Compound & Case & Theory & Remark & Overall reaction energy per atom removed [eV] \\
\hline
fluorinated monoclinic HfO2(-111), with 18.3 F per nm² & reaction Hf* + 4 F* + 2 CH3COOH(g) → Hf vacancy + HfF2(CH3COO)2(g) + 2 HF(g) at a top Hf atom (originally bonded to 6 F; already out on the surface, 6.3 Å from its lattice site), in a rebuilt form of the surface, 1.31 nm² cell & HSE06-D3(BJ)//r2SCAN+rVV10 & r2SCAN+rVV10 missed its lab check on which materials etch; the surface has many rebuilt forms, and lower ones may exist; the surface is metastable, as it has a lower form & 2.57 \\